First-principles data

Q: What does r2SCAN+rVV10//rev-vdW-DF2 give for the reaction Ir(EtCp)(cod)* → Ir(cyclo[CCH2CH2CHCHCH2CH2CH])(EtCp)* + H* on Ir(111) precovered with 3.7 CO per nm² (1.61 nm² cell, cod: 1,5-cyclooctadiene) (remark: the same calculation in rev-vdW-DF2 missed its lab check on clean surfaces' barriers; any barrier to entering the layer is left out)?
A: The apparent activation barrier, referenced to the gas-phase reactant is -1.32 eV.

Task: estimate the RPBE//rev-vdW-DF2 result for the reaction Rh(EtCp)(chd)* → Rh(EtCp)* + chd* on Rh(211) precovered with 7.9 O per nm² (1.78 nm² cell, chd: 1,3-cyclohexadiene) (remark: the layer rearranges into a higher form than its reference, and a lower one may exist).
Answer: apparent activation barrier, referenced to the gas-phase reactant 1.72 eV

Q: What does RPBE//rev-vdW-DF2 give for HCOOH(ads) → CHOH(ads) + O(ads) on Mo(321) at a N(CH$_3$)$_2$ precoverage of 3.6 nm⁻² (1.11 nm² surface supercell) (remark: any barrier to entering the layer is left out)?
A: The apparent activation barrier, referenced to the gas-phase reactant is 0.29 eV.